First-principles data

According to ωB97M-V/SMD//B3LYP-D4 with no outer waters, [Ce(C6H4O2)2(C6H5O2)(OH)]3- (solvent: water) (roughly octahedral, doublet, ligand bound by 5 phenolic O, protonated at phenolic O; ligand, in any protonation state: catecholate) has an intrinsic atomic orbital charge on Ce of 1.23 e, a mean intrinsic atomic orbital charge per C6H4O2 ligand of -1.40 e, an intrinsic atomic orbital charge on the C6H5O2 ligand of -0.83 e, an intrinsic atomic orbital charge on the hydroxide ligand of -0.60 e, an intrinsic atomic orbital charge on the most positive H of 0.374 e and a spin population on Ce of 1.01.